Computed values

We ran r²SCAN on r²SCAN+rVV10 geometries on a surface Cu atom (bonded to 9 Cu, and to O of the adsorbate; 0.1 Å above the adsorbate-free surface's top heavy atom; one of 2 alike) beside intact adsorbed Si(nPr)(OMe)3 on Cu(111) (clean surface) (coverage 0.67 per nm²) and found that its ground-state Bader charge of Cu is 0.13 e and its final-state Bader charge of Cu, including the core-hole charge is 0.63 e.

When single Cu atom on free-standing graphene with a six-atom vacancy (one ring removed) whose 6 edge atoms are substituted by N (where it lands) is calculated with r²SCAN+rVV10, the electrons lost by Cu according to Bader charge analysis is 0.75 e, the Hirshfeld spin population of Cu, N↑ − N↓ is 0.00 μ_B, the net magnetic moment (spin) is 0 μ_B and the shortest Cu–N interatomic distance is 2.01 Å.

When the H-H pair (H_i–H_i) in cuprite (Cu2O) (charge 0) is calculated with DFT-r2SCAN, the Bader charge of one Cu atom 3.4 Å from the defect center is 0.55 e, the Bader charge of one Cu atom 3.5 Å from the defect center is 0.56 e, the Bader charge of one O atom 3.5 Å from the defect center is -1.11 e, the 2-atom average of the Cu net atomic charge (Bader) at 3.6 Å from the defect center is 0.56 e, the 2-atom average of the O net atomic charge (Bader) at 3.6 Å from the defect center is -1.09 e and the Bader charge of one Cu atom 3.8 Å from the defect center is 0.58 e.

We ran DFT-r2SCAN on vacancy-mediated Cu diffusion in TaC (Fm-3m) (on C's site, paired with a vacancy of C) and found that its Bader charge on Cu at the saddle point is -0.88 e, its μ(Cu) at the transition state is 0.0 μ_B, its saddle-point relaxation volume is 12.0 Å3, its nearest copper-carbon distance at the transition state is 1.98 Å and its nearest copper-tantalum distance at the transition state is 2.38 Å.